Calculated properties

At the DFT (PBEsol) level, hexagonal Ca₅Ir₃O₁₂ (P-62m) shows a density of states N(E) averaged over approximately EF ± 0.4 eV of 0.531 states/eV per atom.
According to HISS, a Ge-on-C substitution (Ge_C) (next to 2 Hf and 4 Ti) in monoclinic Ti₃Hf₂C₂N₃ (C2) (site fraction 1/10) has a density of states N(E) averaged over approximately EF ± 0.4 eV of 0.271 states/eV per atom.
According to rMS-RPBEl, a neutral vanadium-on-Al antisite (site 2 of 2) in orthorhombic V₁₂Al₃Ge (Pmmm) (32-atom host supercell) has a density of states N(E) averaged over approximately EF ± 0.4 eV of 1.236 states/eV per atom.
According to DFT-LDA, tetragonal Ca₄CuGa (I422) has a density of states N(E) averaged over approximately EF ± 0.4 eV of 0.925 states/eV per atom.
According to r2SCAN meta-GGA, Ta substituting for Nb in Ti2NbB4 (Immm) (1 in 5) has a density of states N(E) averaged over approximately EF ± 0.4 eV of 0.283 states/eV per atom.
At the rVV10 level, a neutral S vacancy (V_S) (next to 2 Pt and 1 Ta) in monoclinic TaPt₂S₂Se₄ (Cm) (27-atom host supercell) shows a density of states N(E) averaged over approximately EF ± 0.4 eV of 0.432 states/eV per atom.
At the SCAN+rVV10 level, a S-on-B substitution (S_B) in orthorhombic MoAlB₄ (Immm) (site fraction 1/16) shows a density of states N(E) averaged over approximately EF ± 0.4 eV of 0.248 states/eV per atom.
At the OFR2 level, a Sc-on-Lu substitution (Sc_Lu) in hexagonal LuCo₃B₂ (P6/mmm) (site fraction 1/6) shows a density of states N(E) averaged over approximately EF ± 0.4 eV of 0.597 states/eV per atom.
At the DFT (PBEsol) level, a neutral Ti vacancy (V_Ti) (15-fold site) in orthorhombic Ti₃SnC (Cmcm) (30-atom host supercell) shows a density of states N(E) averaged over approximately EF ± 0.4 eV of 0.727 states/eV per atom.
According to r2SCAN meta-GGA, a neutral H interstitial in IrAl5 (I4/mcm) (24-atom cell) has a density of states N(E) averaged over approximately EF ± 0.4 eV of 0.237 states/eV per atom.
At the DFT (PBEsol) level, a Zr-on-Y substitution (Zr_Y) in orthorhombic Y₂Rh₃PdGa₄ (C222) (site fraction 1/6) shows a density of states N(E) averaged over approximately EF ± 0.4 eV of 0.557 states/eV per atom.
At the AM05 level, a Sn-on-Al substitution (Sn_Al) in hexagonal Ti₂Cu₃Al (P6₃/mmc) (site fraction 1/6) shows a density of states N(E) averaged over approximately EF ± 0.4 eV of 0.932 states/eV per atom, a spin polarization around the Fermi energy of 15.47 %, a total spin magnetic moment of the cell of 16.13 μ_B and a largest on-site spin moment of 0.977 μ_B.
At the HSEsol level, a Ta-on-Ti substitution (Ta_Ti) (site 2 of 2) in orthorhombic Ti₃VC₃ (Cmcm) (site fraction 1/12) shows a density of states N(E) averaged over approximately EF ± 0.4 eV of 0.259 states/eV per atom.
According to DFT-LDA, a substitutional Ga dopant (Ga_In) in body-centered tetragonal In (site fraction 1/32) has a density of states N(E) averaged over approximately EF ± 0.4 eV of 0.419 states/eV per atom.
At the HSE06 hybrid DFT level, a neutral In-on-Au antisite (In_Au) (site 2 of 2) in orthorhombic PdAu₄In₂ (Cmmm) (28-atom host supercell) shows a density of states N(E) averaged over approximately EF ± 0.4 eV of 0.307 states/eV per atom.
According to r2SCAN meta-GGA, a Sb-on-P substitution (Sb_P) (8-fold site) in orthorhombic MgY₂Rh₄P₃ (C222) (site fraction 1/9) has a density of states N(E) averaged over approximately EF ± 0.4 eV of 0.429 states/eV per atom.
According to HISS, niggliite (PtSn) has a density of states N(E) averaged over approximately EF ± 0.4 eV of 0.259 states/eV per atom.
According to HSE03, an As-on-S substitution (As_S) in hexagonal Ti₄C₂SSe (P-6m2) (site fraction 1/4) has a density of states N(E) averaged over approximately EF ± 0.4 eV of 0.233 states/eV per atom.
At the HSE06 hybrid DFT level, a neutral Sr-on-Ca antisite (Sr_Ca) (site 3 of 3) in orthorhombic SrCa₃Ag₄ (Pmm2) (32-atom host supercell) shows a density of states N(E) averaged over approximately EF ± 0.4 eV of 0.466 states/eV per atom.
At the HSE06 hybrid DFT level, cubic Y₆In₂NO (Fm-3m) shows a density of states N(E) averaged over approximately EF ± 0.4 eV of 0.423 states/eV per atom.
According to r2SCAN meta-GGA, a C-on-N substitution (C_N) in cubic PdCu₃N (Pm-3m) (site fraction 1/8) has a density of states N(E) averaged over approximately EF ± 0.4 eV of 0.132 states/eV per atom.
At the DFT-LDA level, a neutral Te vacancy (V_Te) (site 2 of 2) in triclinic La₆Ge₂AsTe₃ (P-1) (36-atom host supercell) shows a density of states N(E) averaged over approximately EF ± 0.4 eV of 0.381 states/eV per atom.
Experimentally, Fe3Al (phase not stated) has an ordered moment of 1.5 μB (for Fe, Fe A site, ordered alloy). According to DFT (PBEsol), tetragonal Fe₃Al (P4/mmm) has a density of states N(E) averaged over approximately EF ± 0.4 eV of 1.027 states/eV per atom, a spin polarization around the Fermi energy of -17.29 % and a largest on-site spin moment of 2.394 μ_B.
According to rVV10, NbSn4S8Se2 (P-3m1) has a density of states N(E) averaged over approximately EF ± 0.4 eV of 0.223 states/eV per atom.
At the r2SCAN meta-GGA level, Sc3Ni2Ga (P4/mmm) shows a density of states N(E) averaged over approximately EF ± 0.4 eV of 0.617 states/eV per atom.
At the rMS-RPBEl level, a neutral Pt-on-Se antisite (site 9 of 9) in VPt4SSe9 (P3m1) (45-atom cell) shows a density of states N(E) averaged over approximately EF ± 0.4 eV of 0.239 states/eV per atom, a spin polarization around the Fermi energy of 42.79 %, a total spin magnetic moment of the cell of 3.968 μ_B and a largest on-site spin moment of 1.625 μ_B.
At the AM05 level, SnSTe (I41md) shows a density of states N(E) averaged over approximately EF ± 0.4 eV of 0.365 states/eV per atom.
At the rVV10 level, a neutral S-on-Te antisite (S_Te) (site 1 of 2) in monoclinic Pd₂Te₂SeS (P2₁) (24-atom host supercell) (remark: doubtful: it relaxed to a cell whose proportions differ from the given one's by over 8%) shows a density of states N(E) averaged over approximately EF ± 0.4 eV of 0.315 states/eV per atom.
At the r2SCAN meta-GGA level, monoclinic Rh₃Pt₅ (C2) shows a density of states N(E) averaged over approximately EF ± 0.4 eV of 1.532 states/eV per atom.
According to v2-sregTM, a neutral Pd-on-Ti antisite (Pd_Ti) in tetragonal TiPd₅Si (P4/mmm) (28-atom host supercell) has a density of states N(E) averaged over approximately EF ± 0.4 eV of 0.359 states/eV per atom.
According to r2SCAN meta-GGA, a Pt-on-Co substitution (Pt_Co) in cubic VIrCoGa (F-43m) (site fraction 1/8) has a density of states N(E) averaged over approximately EF ± 0.4 eV of 0.439 states/eV per atom, a spin polarization around the Fermi energy of 84.90 %, a total spin magnetic moment of the cell of 17 μ_B and a largest on-site spin moment of 1.681 μ_B.
At the r2SCAN+rVV10 level, a Ni-on-Rh substitution (Ni_Rh) in LuRh₂ Laves phase (site fraction 1/16) shows a density of states N(E) averaged over approximately EF ± 0.4 eV of 0.682 states/eV per atom.